3R-cuprous aluminate
functional: PBEsol
shear modulus (Hill average): 83.18 GPa
Young's modulus (Hill average): 216.8 GPa
elastic constant C11: 302.0 GPa
elastic constant C12: 78.02 GPa
elastic constant C13: 96.38 GPa